{"formula": "Al4P3As", "sg": "R3m", "case": "+4.5% shear strain between [1-100] and [0001]", "xc": "BLYP", "me* [m_0]": 0.36}
{"formula": "ordered SrHf0.5Ti0.5O3", "sg": "No. 12", "xc": "DFT-PBEsol", "me* [m_0]": 0.72}